Calculated properties

With G0W0@ωB97X-D3(BJ)//ωB97X-D3(BJ), we obtain for gaseous LaEt2(NH2) (name: amidodiethyllanthanum) (remark: not checked against measurements) a binding energy of the occupied level numbered 1 from the HOMO, degenerate sets counted once of 7.6 eV, a binding energy of the occupied level numbered 2 from the HOMO, degenerate sets counted once of 7.7 eV, a binding energy of the occupied level numbered 3 from the HOMO, degenerate sets counted once of 8.6 eV, a binding energy of the occupied level numbered 4 from the HOMO, degenerate sets counted once of 11.0 eV, a binding energy of the occupied level numbered 5 from the HOMO, degenerate sets counted once of 12.1 eV and a binding energy of the occupied level numbered 6 from the HOMO, degenerate sets counted once of 12.7 eV.
With DD-PBE0 on HSE06 geometries, we obtain for a sulfur substitutional on oxygen complexed with hydrogen in an interstitial position (S(O)–H(i)) in quartz (SiO2) (space group P3221, No. 154) (charge 0, spin 1/2, about C1 symmetry, nucleus: S with 2 Si at 2.08 to 2.09 Å and 1 H at 2.21 Å, part of the defect, 2.21 Å from the atom with the most spin) (remark: this charge is never the stable one; the isotropic part lacks core polarization) an isotropic hyperfine parameter a for ³³S of 30.2 MHz and a ³³S axial hyperfine coupling constant b (where A∥ = a + 2b) of 15.6 MHz.
Calculations on S_N at the perfect basal screw dislocation in AlN (space group P63mc, No. 186) (Burgers vector 1/3⟨11-20⟩, line along ⟨11-20⟩, core structure: shuffle set, in the middle of a six-membered ring, one defect per 12.4 Å of line) with r2SCAN meta-GGA (remark: this method missed its lab check in Si) yield a segregation energy to the dislocation for charge state +1, sign chosen so that positive means attraction of 1.23 eV.
With PBEsol + non-self-consistent spin-orbit coupling on rescaled r2SCAN geometries, we obtain for a free-standing 1.31 nm thick (110) film of Ru2Al3 (space group I4/mmm) (6 atomic layers, 300 K, current along [1-1-1]) (remark: not checked against measurements) a width-normalized ballistic conductance of 6.54 G₀/nm, a ballistic conductance per unit cross-sectional area of 0.389 ×10¹⁵ S/m², a ballistic G/A as a fraction of the bulk value of 1.22 and a σ/σ_bulk (same constant τ) of 0.778.
With PBEsol on HSE06 geometries, we obtain for a substitutional gallium dopant complexed with a substitutional sulfur dopant (Ga(Ge)–S(Ge)) in diamond-cubic Ge (space group Fd-3m, No. 227) (at the measured lattice, charge 0, spin 1/2, about C3v symmetry, nucleus: Ga with 3 Ge at 2.43 Å and 1 S at 2.52 Å, part of the defect, 4.03 Å from the atom with the most spin) (remark: the cell is far too small for this state; sensitive to the k-mesh; the isotropic part lacks core polarization) a ⁶⁹Ga isotropic hyperfine coupling of 35.6 MHz and a b(⁶⁹Ga) (axial hf term, A∥ = a + 2b) of 1.89 MHz.
Calculations on the reaction SiH2Cl2* → SiH2Cl* + Cl* on Si-terminated MnP-type RhSi(011) (axes b < a < c) precovered with 8.8 Cl per nm² (1.58 nm² cell) with harmonic transition-state theory on RPBE//rev-vdW-DF2 (remark: the reactant is unbound in this method, so this means little) yield a log10(k1/s⁻¹), forward step, T = 200 °C of -17.9, a log10(k1/s⁻¹), forward step, T = 300 °C of -12.7 and a log10(k1/s⁻¹), forward step, T = 400 °C of -9.1.
With optB88-vdW//rev-vdW-DF2, we obtain for (CH3)3CNH2* on CH2CHCH2-precovered Rh(111), 3.0 CH2CHCH2 nm⁻² (1.01 nm² cell) (remark: the same calculation in rev-vdW-DF2 missed its lab check on clean surfaces; the layer rearranges into a higher form than its reference, and a lower one may exist) an adsorbate binding energy (negative = attractive) of -0.78 eV and an adsorption energy relative to that on the clean surface (positive = destabilized) of 0.73 eV.
Calculations on SiH3Cl adsorbed on the silicon-terminated (112) face of tetragonal WSi2 already covered with 8.0 chlorine atoms per square nanometer (1.24 nm² cell) with r2SCAN+rVV10//rev-vdW-DF2 (remark: the same calculation in rev-vdW-DF2 missed its lab check on clean surfaces; the surface itself rearranges; the layer has a lower arrangement that the search missed; may include a further rebuilding of the surface) yield an adsorbate binding energy (negative = attractive) of -0.44 eV and an adsorption energy relative to that on the clean surface (positive = destabilized) of -0.09 eV.
With HSE06 on r2SCAN geometries, we obtain for an O atom (neighbours Ga at 1.89 Å (which has 4 O), Ga at 1.97 Å (4 O), Ga at 2.02 Å (4 O); 2.01 Å from the defect) at an O vacancy (charge +1; the missing O was bonded to 3 Ga; nearest metals Ga at 1.9 Å, Ga at 2.2 Å, Ga at 3.1 Å, Ga at 3.1 Å and Ga at 3.2 Å) in amorphous Ga2O3 (remark: not checked against measurements; a learned potential made the glass; this form is never the stable one in HSE06) an A_iso(¹⁷O) of -106 MHz, a principal ¹⁷O hyperfine coupling constant of smallest magnitude of -91.0 MHz, an oxygen-17 principal hyperfine parameter A of intermediate magnitude of -91.0 MHz and a principal value of A(¹⁷O) with the largest magnitude of -136 MHz.
With HSE06 hybrid DFT, we obtain for a platinum substitutional on magnesium (Pt(Mg)) in MgZn3Se4 (space group P-43m, No. 215) (an ordered alloy) a 0–0 transition energy for hole capture starting from charge state -1 of 1.78 eV, a lattice relaxation energy for hole capture by the -1 charge state of 0.35 eV, a ⟨ħω⟩ (h⁺ capture, initial q = -1) of 18 meV, a HR factor S, lower limit (h⁺ capture, charge state -1) of 19.7, a classical hole capture barrier from the configuration coordinate diagram (initial charge -1) of 1.43 eV and a vertical emission energy for radiative hole capture by the -1 state of 1.42 eV.
With r2SCAN meta-GGA, we obtain for cleavage along the (100) plane of ZrSi2 (space group Cmcm, No. 63) (C49 structure, axes c < a < b, a cut that shares one atomic plane's atoms between the two sides, with 1 Zr and 1 Si per cell outermost on one side and 1 Zr and 3 Si per cell on the other) (remark: not checked against measurements; r2SCAN probably overstates the clean faces' magnetism) a Griffith work of fracture after relaxation in a 1×1 in-plane cell (both fracture surfaces together) of 3.72 J/m^2.
Calculations on an O atom (bonded to 3 In and 1 Ga; 2.49 Å from the defect) at an O vacancy holding one H (charge -1; as H on metal; the missing O was bonded to 2 In, 1 Ga and 1 Zn; nearest metals Ga at 1.6 Å, In at 2.1 Å, In at 2.2 Å, Zn at 2.9 Å and Zn at 3.0 Å) in amorphous In-Ga-Zn oxide (In:Ga:Zn = 3:2:1) with r2SCAN meta-GGA (remark: not checked against measurements; a learned potential made the glass; it may ionize in a larger cell; metals trap two of the electrons, and in HSE06 such forms are almost never as stable as charge +1; without the cell's charged background, about 0.2 eV higher per unit of positive charge; with the core hole its sign may differ) yield an initial-state O 1s core-level binding energy shift relative to the O average in the defect-free film of 0.28 eV and an O 1s BE shift (initial state only, same atom, defective minus pristine) of -0.03 eV.
Calculations on gaseous S(NEtMe)2 (name: bis(ethylmethylamido)sulfur) with binary-encounter-Bethe (BEB) theory on Hartree-Fock orbitals with an ωB97M-V threshold (remark: this method missed its lab check) yield a maximum total electron-impact ionization cross section of 23.8 Å².
Calculations on the gas-phase dissociative ionization e⁻ + NbFCl4 → NbCl4 + F⁺ + 2 e⁻ with CCSD(T)//ωB97X-D3(BJ) (remark: not checked against measurements; some of this molecule's thresholds have a large triples correction) yield a thermochemical threshold at 0 K of 21.88 eV.
Calculations on tetragonal (P42/nmc) Hf0.5Zr0.5O2 with La on 6.25% of the cation sites and H on 3.12% of the anion sites (stress-free, one quasi-random Hf15Zr15La2O62H2 cell) with HSE06 on r2SCAN+rVV10 geometries (remark: not checked against measurements) yield a calculated energy gap (counting any defect levels) of 5.50 eV.
Calculations on an O atom (neighbours Ga at 1.83 Å (which has 4 O), Zn at 1.95 Å (4 O), Zn at 1.96 Å (4 O), Zn at 2.38 Å (4 O); 2.55 Å from the defect) at interstitial H (charge -1; as H on metal; nearest metals Zn at 1.7 Å, Zn at 1.8 Å, Zn at 1.9 Å, Zn at 2.6 Å and Zn at 3.3 Å) in amorphous Ga-Zn oxide (Ga:Zn = 1:2) with r2SCAN meta-GGA (remark: such values missed their lab check; a learned potential made the glass; usually not the lowest form at this charge) yield a ¹⁷O quadrupolar coupling constant C_Q of -3.80 MHz and a quadrupolar asymmetry parameter ηQ of 0.53.